Calculated properties

| Compound | Symmetry | System | Functional | Ionisation energy [eV] |
|---|---|---|---|---|
| Ti$_2$Sn$_3$Se$_{10}$ | C2/m | 2D sheet, 1-layer | r2SCAN+D3(BJ) | 6.10 |